compound & symmetry & system & method & remark & result \\
\hline
Zr2Zn2GaAl & P-6m2 & - & optPBE-vdW & - & ΔH_f -0.4 eV per atom \\
aluminum tin selenide (AlSnSe3) & P-31m & at the lattice parameters of InSnSe3 & DFT-LDA & without LO-TO splitting & highest Γ-point phonon frequency 297 1/cm \\
cesium zinc arsenide (Cs4ZnAs2) & R-3m & - & DFT-LDA & - & bulk modulus 17 GPa \\
Ba-Zr-Co compound BaZrCo2 & P4/mmm & - & HSE12s & doubtful & min. optical phonon freq. at Γ (imag. as negative) 65.95 1/cm \\
CdHgZn2TeSe3 & Cm & - & HSE06 hybrid DFT & - & average nearest-neighbor distance around Te (CN = 4) 2.684 Å; average nearest-neighbor distance around Se (CN = 4) 2.595 Å \\
KRuSe2 & R3m & - & mBEEF & - & V/N 23 A^3/atom \\
In3GaTeSe2S & Pm & - & PET-MAD-S 1.6 (machine-learned potential) & - & polycrystalline shear wave velocity 1.774 km s⁻¹; θ_D from elastic constants 194.2 K \\
In4SiGe3O14 & R-3m & - & r2SCAN+D3(BJ)-ATM & - & highest Γ-point phonon frequency of the simulation cell 857.7 1/cm \\